Relaxed structures from a DFT study of N on O's site next to N on O's site in Y2O3 (Ia-3)

They can include metastable forms, forms that only their symmetry keeps from distorting, and reference structures, such as a clean host or a free molecule. Many lattices were held, and may come from another functional. Learned potentials proposed many of the starting structures, and made any amorphous part.

A supercell with the defect (2 N, 94 O and 64 Y atoms, charge -1, net moment 1 μB), relaxed in HSE06:
160
Lattice="0 -10.6089 -10.6089 -10.6089 10.6089 0 10.6089 0 -10.6089" pbc="T T T"
O 6.795 -6.687 -20.173
O 9.564 -9.117 -19.845
O 1.383 -1.043 -19.732
Y 7.61 -5.3 -18.568
Y -2.307 0.004 -18.58
Y 5.313 -2.652 -18.222
Y 0.001 2.659 -18.223
O 9.227 -6.349 -17.394
O 3.932 -4.266 -17.417
O 1.384 1.056 -17.418
O 6.347 -6.797 -17.293
O 1.048 -3.818 -17.324
O -1.048 -1.487 -17.324
O 6.797 -3.922 -16.951
O 3.83 -1.382 -16.974
O -1.499 1.386 -16.977
Y 7.956 -7.611 -15.915
Y 5.306 -5.305 -15.914
Y 2.658 -3.008 -15.936
Y -2.658 -2.296 -15.936
Y -0.002 0.005 -15.934
Y 5.298 -0.003 -15.907
Y 2.647 2.294 -15.903
Y -0.002 5.3 -15.906
O -1.512 -3.944 -14.953
O 1.513 -1.36 -14.951
O 3.817 -6.684 -14.87
O 9.118 -3.924 -14.863
O -3.817 1.379 -14.87
O 1.408 -4.291 -14.494
O 4.27 -3.809 -14.54
O -4.271 -1.495 -14.539
O 6.35 -1.486 -14.527
O -1.407 -1.014 -14.493
O 1.034 1.486 -14.536
O -1.049 3.809 -14.528
O 3.923 -9.564 -14.424
O 6.686 -6.349 -14.424
O 3.918 1.039 -14.418
Y 0 -2.654 -13.695
Y 5.304 -7.957 -13.609
Y -2.28 -5.259 -13.254
Y 2.991 -5.293 -13.266
Y -2.991 -0.012 -13.266
Y 2.282 -0.044 -13.256
Y 7.606 0.003 -13.258
Y -2.303 5.3 -13.26
Y 0.003 -7.938 -12.908
Y -5.3 -2.653 -12.909
Y 5.299 -2.652 -12.909
Y -0.002 2.634 -12.908
O 1.397 -6.357 -12.096
O -3.936 -4.263 -12.1
O 6.691 -4.262 -12.1
O -6.691 -1.043 -12.1
O 3.935 -1.043 -12.099
O -1.397 1.052 -12.096
O 1.378 4.254 -12.103
O 4.266 -6.795 -11.991
N -1.007 -3.742 -11.998
N 1.01 -1.563 -11.998
O -4.266 1.491 -11.991
O 6.351 1.493 -11.992
O 4.258 3.811 -11.992
O -1.042 6.792 -11.99
O 1.492 -9.229 -11.65
O -1.482 -6.679 -11.651
O 3.83 -3.937 -11.656
O -3.829 -1.368 -11.656
O 6.797 -1.38 -11.652
O 1.482 1.374 -11.652
O -1.493 3.924 -11.65
Y 0.001 -10.602 -10.613
Y 2.651 -7.603 -10.605
Y -5.295 -5.301 -10.611
Y 0.008 -5.261 -10.619
Y 5.305 -5.309 -10.613
Y -2.632 -2.972 -10.603
Y -7.955 -2.301 -10.612
Y 2.635 -2.334 -10.6
Y -5.304 0.004 -10.614
Y -0.008 -0.041 -10.617
Y 5.296 -0.003 -10.611
Y -2.651 2.298 -10.606
Y 7.96 2.314 -10.617
Y 2.65 2.991 -10.616
Y -0.001 5.298 -10.613
Y -2.654 7.606 -10.613
O -6.794 1.382 -9.561
O 3.814 1.382 -9.564
O -3.815 3.922 -9.561
O 1.49 6.683 -9.581
O -1.49 9.23 -9.581
O 1.513 -3.94 -9.51
O -1.512 -1.364 -9.51
O 1.065 -6.81 -9.214
O -4.272 -3.83 -9.22
O -6.347 -1.49 -9.234
O 4.273 -1.475 -9.219
O -1.064 1.505 -9.214
O 1.045 3.812 -9.236
O -4.262 6.794 -9.234
O -1.376 -4.256 -9.079
O 1.377 -1.048 -9.079
O -3.932 1.043 -9.114
O 6.685 1.051 -9.126
O -6.676 4.261 -9.114
O 3.924 4.254 -9.126
O -1.383 6.347 -9.123
Y 0 -2.652 -8.287
Y -5.304 2.652 -8.302
Y 5.305 2.652 -8.309
Y 0 7.957 -8.319
Y -7.605 0.002 -7.958
Y 3 -0.005 -7.958
Y -3.004 5.303 -7.958
Y 2.307 5.3 -7.971
Y 2.306 -5.316 -7.942
Y -2.306 0.011 -7.941
Y -0.001 2.645 -7.613
Y -5.313 7.956 -7.612
O -3.922 -1.044 -6.784
O 1.382 1.044 -6.785
O -1.384 4.249 -6.809
O -6.687 6.347 -6.784
O -3.932 9.57 -6.807
O 1.042 -3.818 -6.661
O -1.042 -1.486 -6.661
O -6.349 1.489 -6.681
O 4.262 1.492 -6.684
O -4.26 3.815 -6.681
O 1.5 3.919 -6.368
O -3.83 6.686 -6.365
O 3.812 -1.382 -6.342
O -1.482 1.386 -6.329
O -9.126 3.919 -6.329
Y -2.652 -2.302 -5.298
Y 0.002 0.004 -5.297
Y 5.304 0 -5.305
Y 2.653 2.307 -5.306
Y -2.647 3.011 -5.293
Y -5.298 5.308 -5.298
Y 0.002 5.299 -5.325
Y -7.957 7.606 -5.298
O 1.491 -1.38 -4.253
O -3.816 1.383 -4.261
O -6.793 3.921 -4.261
O 1.049 1.495 -3.919
O -1.033 3.818 -3.927
O -6.35 6.791 -3.919
O -1.38 -1.044 -3.803
O -3.918 4.265 -3.809
O -9.229 6.348 -3.803
Y 0 -2.652 -2.998
Y -5.305 2.652 -3.002
Y 2.302 0.005 -2.651
Y -7.606 5.301 -2.649
O -1.379 1.05 -1.494
O -9.567 9.121 -1.381
O -6.797 6.685 -1.043
